1. GaTaTe2 in P-6m2: r2SCAN shear modulus 34 GPa, Young's modulus 82 GPa
2. Rb3Ba10Cu2Nb15O50 in P2/m, No. 10: r2SCAN formation energy -2.95 eV/atom
3. ScW2Mo in P4/nmm, No. 129: r2SCAN bulk modulus 150 GPa
4. HfTiRh2(1 0 1) surface in I4/mmm, No. 139: r2SCAN work function 3.62 eV